Calculated properties

r²SCAN+rVV10//rev-vdW-DF2 predicts that a (001)-oriented surface of HfSi (space group Pnma, orthorhombic) (outer planes as cut: Hf/Si/Si/Hf at depths of 0.0/0.1/1.2/1.3 Å, axes: 6.9 × 3.8 × 5.2 Å) (remark: not checked against measurements) has a surface energy per unit area of 2.24 J m-2. HSE06 on r²SCAN geometries predicts that an In atom (neighbours O at 2.12, 2.12, 2.16, 2.20 and 2.20 Å; nearest metal Zn at 2.98 Å; 5.64 Å from the defect) at an O vacancy holding one H (charge 0; as H on metal; the missing O was bonded to 2 Ga and 1 Zn; nearest metals Zn at 1.7 Å, Ga at 1.7 Å, Ga at 2.7 Å, Ga at 3.6 Å and In at 3.8 Å) in reduced-density amorphous InGaZnO4 (ρ = 4.75 g cm⁻³) (remark: a learned potential made the glass; it may ionize in a larger cell; this form is never the stable one in HSE06) has a l = 0 component of the spin population in the atom's PAW augmentation sphere of 0.017 electrons, an atomic p spin population (PAW sphere) of 0.011 electrons and an atomic d spin population ρ_d within the PAW radius of 0.006 electrons. r²SCAN+rVV10 gives amorphous HfO2 with 6.7 × 10¹⁴ OH cm⁻² originally, after conversion of 6.7 × 10¹⁴ cm⁻² of them to Cl (1.20 nm² cell) (remark: a rebuilt layer, which a real surface needn't reach; from a provisional projection; one patch of a glass that a learned potential made) an average Hf-O back-bond ICOHP before surface modification (bonds that stay intact, surface Hf that receives 2 added Cl) of -4.57 eV and a back-bond strength as mean ICOHP after modification, intact Hf–O bonds of surface Hf bonded to 2 added Cl of -5.00 eV. HSE gives a H interstitial in beta-N4Si3 (charge 0, spin 1/2, about C3h symmetry, nucleus: N with 3 Si at 1.74 Å, 2.8 Å from the atom with the most spin, mean of 6 alike) (remark: this charge is never the stable one) a smallest-magnitude principal value of the ¹⁴N hyperfine tensor of -0.42 MHz, an intermediate-magnitude principal value of the ¹⁴N hyperfine tensor of -0.47 MHz, a ¹⁴N HFC tensor principal value of greatest magnitude of 1.50 MHz and a core polarisation term of the ¹⁴N isotropic HFCC of -0.47 MHz. scalar-relativistic r²SCAN gives a two-atom system of uncharged Ca and I in free space (lowest electronic state found, positive if the I end is positive) a dipole moment at a separation of 1.2 Å of -0.84 D, a dipole moment at a separation of 1.3 Å of -0.04 D, a dipole moment at a separation of 1.4 Å of -0.45 D, a dipole moment at a separation of 1.5 Å of -1.37 D, a dipole moment at a separation of 1.6 Å of -2.55 D and a dipole moment at a separation of 1.8 Å of -3.21 D. RPBE predicts that a 6-atom Bi cluster on Mo(110) (lowest form found, unreacted with the surface) (remark: the same calculation in r2SCAN+rVV10 missed its lab check; a larger cell may hold a lower, longer shape) has a dissociation energy for loss of one atom as an isolated adatom of 0.08 eV. rev-vdW-DF2 predicts that the loss of one F atom from adsorbed SiHF3 to the W(110) surface, leaving SiHF2* and F* (remark: not checked against measurements) has a reaction energy for separately adsorbed reactants and products of -1.24 eV. GGA-PBEsol gives C4RuSc3 (space group Immm, orthorhombic) (r2SCAN structure, axes a < b < c) (remark: the lattice has imaginary phonons at 295 K in one or more functionals) an areal ballistic conductance for transport normal to the (111) plane of 0.379 ×10¹⁵ S/m². GGA-PBEsol gives W/Ru(0001) (single adatom, 3% biaxial compression) (remark: not checked against measurements) an activation energy for adatom hopping along the easiest direction of 0.619 eV. transition-state theory on r²SCAN+rVV10 gives the etch step Cl(g) → Cl (on the site's own Si), with the surface's Si-Si and Si-Si (the named bond) parted (the first reaction of Cl• near the Si-Si back bond of (*Si)2SiCl2; once the site has reacted with 1 Cl2) on Cl-terminated Si(111) with one Cl per top-layer Si atom (1.15 nm² cell) (remark: this method missed its lab check on barriers; an adsorbed atom starts beneath the surface; another bond may react more easily; includes the strain of a crowded layer; semilocal DFT tends to lower or remove radicals' barriers; without the halogen atom's spin-orbit coupling) a log10 of the pseudo-first-order rate constant in s⁻¹ per free site, from the gas at 1 Torr and 600 °C of 4.7. r²SCAN molecular dynamics predicts that the recoil ejection of H from the surface of amorphous SiO2 with 4.1 Si-CH3 per nm² (kick along the outward normal to the H atom, which has 1 H-C bond to the surface and is outermost, 1.45 nm² cell at 0 K, one trajectory after a recoil of 5.086 eV) (remark: a learned potential made the glass) has a potential energy gained by the system at time 1.83 fs of 1.56 eV, a potential energy gained by the system at time 4.27 fs of 3.51 eV, a potential energy gained by the system at time 8.17 fs of 4.38 eV, a potential energy gained by the system at time 16.93 fs of 4.57 eV and a potential energy gained by the system at time 31.77 fs of 4.70 eV. transition-state theory on r²SCAN+rVV10 gives the reaction [C6H5S]* + Ru(EtCp)2 → EtCp* + [C6H5S]Ru(EtCp) (Ru(EtCp)2 = bis(ethylcyclopentadienyl)ruthenium) at a full inhibitor layer of benzenethiol (bound by PhSH → C6H5S* + ½ H2; 2.8 per nm²), less one molecule per cell, on pristine (100) surface of TiN (1.78 nm² cell, gas at 10 Pa) (remark: not checked against measurements; a lower path may exist; from a constrained structure, not a true saddle; its electronic state is in doubt; with estimated vibrations) an Arrhenius activation energy of the surface reaction starting from the adsorbed state at 250 °C of 3.06 eV, a log10 A (s⁻¹), reaction from the adsorbed state, 250 °C of 13.5 and a log10 of the first-order rate constant for reaction of the adsorbed species, in s⁻¹, at 250 °C of -15.9. LAK on r²SCAN geometries predicts that an O atom (neighbours Ga at 1.85 Å (which has 4 O), Ga at 1.89 Å (3 O), Ga at 2.02 Å (5 O); 3.1 Å from the defect) at an O vacancy (charge +1; the missing O was bonded to 3 Ga; nearest metals Ga at 1.9 Å, Ga at 2.0 Å, Ga at 2.2 Å, Ga at 3.1 Å and Ga at 3.3 Å) in amorphous Ga2O3 (remark: a learned potential made the glass; this form is never the stable one in HSE06) has a l = 0 component of the spin population in the atom's PAW augmentation sphere of 0.006 electrons and an atomic p spin population (PAW sphere) of 0.048 electrons. r²SCAN-D4//ωB97X-D3(BJ) predicts that the reaction Al(NCO)2(g) + e⁻ → Al(NCO)(g) + NCO⁻(g) (remark: not checked against measurements) has a 0 K thermochemical threshold energy of 0.11 eV. r²SCAN predicts that an O vacancy (charge +1; the missing O was bonded to 2 Ga and 1 Zn; nearest metals Ga at 1.6 Å, Zn at 2.6 Å, Ga at 2.7 Å, Ga at 2.9 Å and Ga at 3.1 Å) in amorphous mixed oxide of indium, gallium and zinc in the atomic proportions 1:2:1 (remark: not checked against measurements; a learned potential made the glass; this form is never the stable one in HSE06) has a standard deviation of the full EPR spectrum due to In, Ga and H hyperfine splittings of 125.7 mT, an RMS field spread σ_B of the whole In, Ga and H EPR hyperfine pattern about its center of gravity (largest single-nucleus contribution excluded) of 10.3 mT and a spin-density participation ratio normalised to a cell of about 170 atoms of 0.025. HSE gives V_Ge near the interface of Si0.75Ge0.25 grown pseudomorphically on Si(001) (2.1 Å into the Si0.75Ge0.25 from interface 1, at a site bonded to 4 Si) (remark: one site in one model; this method missed its lab check) an isotropic part of the 29Si hyperfine tensor at the atom with the largest spin, charge state -1 of -295.4 MHz. rev-vdW-DF2 predicts that an ordered monolayer of the carboxylic acid C13H23F3O2 (R-COOH → RCOO* + H*, R = 12,12,12-trifluorododecyl, H* on a surface anion) on bare (0001)-oriented α-Al2O3 substrate (2.56 molecules per nm², 1 per cell) (remark: this kind of calculation missed its lab check) has a monolayer thickness (top atom of the uncoated surface to top atom of the molecules, excluding H) of 11.4 angstrom. one-shot HSE06 on r²SCAN+rVV10 orbitals and geometries predicts that a free-standing (010) film of 6 cation layers cut from antipolar orthorhombic (Pbca) ZrO2 (indexed on a 10.1 × 5.3 × 5.1 Å cell, in-plane lattice relaxed, with areas as cut, bare) (remark: not checked against measurements; the k-mesh can miss a band edge) has an E_vac − E_CBM(bulk) averaged over both faces of 4.13 eV. optB88-vdW//rev-vdW-DF2 gives an adlayer of acac on Al/Sc-terminated Al3Sc(111) (2.03 nm² cell, acac: acetylacetonate) (remark: not checked against measurements) an integral formation energy per adsorbate at 3.9 nm⁻² coverage, vs. CH4(g), H2O(g) and H2(g) of 3.26 eV. HSE06 on r²SCAN geometries predicts that a Ga atom (bonded to 4 O; 3.05 Å from the defect) at an O vacancy (charge +2; the missing O was bonded to 2 In and 1 Ga; nearest metals In at 2.1 Å, In at 2.7 Å, Ga at 3.0 Å, Ga at 3.1 Å and Ga at 3.2 Å) in a-InGaO (In:Ga = 1:1) (remark: such values missed their lab check; a learned potential made the glass; includes a lasting rearrangement of the glass) has a ⁷¹Ga NMR quadrupolar coupling parameter C_Q of -15.8 MHz. GGA-PBEsol gives polar orthorhombic (Pca21) ZrO2 with Al on 18.8% of the cation sites and compensating vacancies on 4.69% of the O sites (stress-free, one quasi-random Zr26Al6O61 cell, single domain, axis 1 the long one and 3 along the polarization as counted from fluorite) (remark: not checked against measurements; the polar phase is strongly distorted; functionals disagree widely) a 33 component of the piezoelectric strain tensor d of -2.1 pm/V and an effective piezoelectric coefficient d33,f of a clamped film along c of -3.17 pm/V. ωB97M-V without VV10//ωB97X-D3(BJ) predicts that gaseous Ir(CO)(NH3) (name: ammine(carbonyl)iridium) (remark: not checked against measurements) has a mean static electronic polarizability ⟨α⟩ of 10.8 Å^3.